Simulation summary

[DFT-PBEsol] ordered In0.5Ga0.25Al0.25Te (C2, monoclinic), (100) face, thickness t = 10.5 Å (remark: doubtful: the cells may differ in a second way, such as a distortion that only some of them made, so their differences needn't come from the stated change): electron affinity = 4.9 eV
[DFT-r2SCAN] SnGe2 (I-4m2, tetragonal), Sb(Ge) defect (next to 4 Sn), sublattice concentration 1/20: substitutional energy = 0.5 eV
[MS1] CaPt3Cu2 (P6/mmm), neutral Ca interstitial, 36-atom cell: average DOS within approximately ±0.4 eV of the Fermi level = 0.555 states/eV per atom
[HSE06+D3] Y2GeCl2 (P-3m1), sheet, 2 layers: energy of cleavage = 0.2 J/m^2
[DFT-r2SCAN] BeZn3Te4 (I-42m), I substituting for Te, 1 in 16: calculated widest DOS gap near the Fermi level EF = 2.158 eV, calculated HOMO-LUMO energy gap ΔEHL = 0.000 eV
[DFT-HSE06] 2H-GaS, Mo(S) defect, sublattice concentration 1/16: calculated widest DOS gap near the Fermi level EF = 0.215 eV, calculated HOMO-LUMO energy gap ΔEHL = 0.000 eV, net magnetic moment of the simulation cell (spin only) = 4 μ_B, maximum local spin moment = 3.221 μ_B [experimental value: undoped GaS (P63/mmc): band gap = 2.5 eV]
[DD-PBE0] RbCrSe2 (R-3m), neutral Li interstitial, 28-atom cell: calculated widest DOS gap near the Fermi level EF = 1.106 eV, net magnetic moment of the simulation cell (spin only) = 22 μ_B, maximum local spin moment = 3.311 μ_B
[DFT-r2SCAN] Cu3Ag3Co2 (C2/m, monoclinic): volume = 14 Å^3/atom
[DFT-PBEsol] Ni3Te2Se4 (C2/m), (110) surface, 14.4 Å film: surface formation energy = 0.9 J/m^2
[PET-MAD-S 1.6 (machine-learned potential)] VNb3B4 (Cm, monoclinic): formation energy = -0.8 eV per atom
[r2SCAN+D3(BJ)] SnSTe (Pmc21): reflectance (589 nm) = 34.93 %, refractive index at 589 nm = 3.506, 589 nm extinction coefficient = 1.117, refractive index at 193 nm = 1.459, 193 nm extinction coefficient = 2.467
[DFT-r2SCAN] Ni2RhSc3 (P4/mmm, tetragonal), (110) face, thickness t = 8.9 Å: surface formation energy = 1.5 J/m^2
[DFT-r2SCAN] L21 AlCu2Ti, Hf(Ti) defect, sublattice concentration 1/8: substitutional energy = 0.0 eV
[DFT-HSE06] V8Ru (I4/mmm), (101) surface, 11.2 Å film (remark: doubtful: it includes the strain energy of another functional's geometry): surface formation energy = 3.0 J/m^2
[PBEsol+DMFT] Heusler AlCo2Nb (Fm-3m, cubic), neutral Al(Nb) defect, simulation box of 32 atoms: maximum PM-phase persistent d-shell moment = 0.567 μ_B, max. instantaneous d moment = 1.705 μ_B
[SevenNet-l3i5 (machine-learned potential)] ScV2B6 (P6/mmm): C44 = 140.2 GPa, ν_VRH = 0.244, longitudinal sound speed in the polycrystalline material = 10.04 km s⁻¹, shear sound speed (polycrystalline) = 5.841 km s⁻¹, θD from elastic constants = 947.3 K